Computed values

Task: estimate the rSCAN result for W2MoO9 (space group Cmmm) (remark: doubtful).
Answer: electron effective mass 0.26 m_e

Q: What does GLLB-SC give for Cs2SrV4O12 (space group P4/mmm) (+3% [001] uniaxial strain)?
A: The electron effective mass is 3.27 m_e.